Within r2SCAN50, ordered In$_{0.8}$Al$_{0.2}$P$_{0.6}$As$_{0.4}$ [#44] is found to have a calculated lowest direct bandgap of 3.333 eV and a median optical transition energy of 6.952 eV.
ordered Cu$_2$Zn$_{0.5}$Cd$_{0.5}$SiS$_2$Se$_2$ [#1] (+1% uniaxial strain along [010]) was studied in LDA, where its calculated lowest direct bandgap equals 0.864 eV.